Computed values

Ca1 K2 O12 Pu3 [C2/m]
functional: r2SCAN meta-GGA
electron density-of-states effective mass: 7.7 mₑ
effective density of states in the conduction band at 300 K: 5.4e+20 cm⁻³
gap to the next-higher conduction band in the same spin channel: 0.00 eV
absolute energy difference between the majority- and minority-spin conduction band edges: 0.12 eV
effective mass of holes: 43 mₑ
m_dh*: 13 mₑ

BaAl2 [P6/mmm]
functional: r2SCAN meta-GGA
bulk resistivity times mean free path along the axis where the product is largest: 75.9 ×10⁻¹⁶ Ω m²

Mo1 Ni6 Zn1 [Pmm2]
functional: r2SCAN meta-GGA
shortest Ni–Ni distance: 2.48 Å
distance between the nearest nickel and zinc atoms: 2.51 Å
distance between the nearest molybdenum and nickel atoms: 2.52 Å

Li1 Mg1 Pd4 Sn2 [R-3m]
functional: r2SCAN meta-GGA
electron occupation of the 4d subshell per palladium atom: 9.5
centre of gravity of the occupied Pd 4d states with respect to the Fermi energy: -3.30 eV
electron occupation of the 5s subshell per tin atom: 1.4
centre of gravity of the occupied Sn 5s states with respect to the Fermi energy: -8.24 eV
electron occupation of the 5p subshell per tin atom: 3.0
centre of gravity of the occupied Sn 5p states with respect to the Fermi energy: -3.60 eV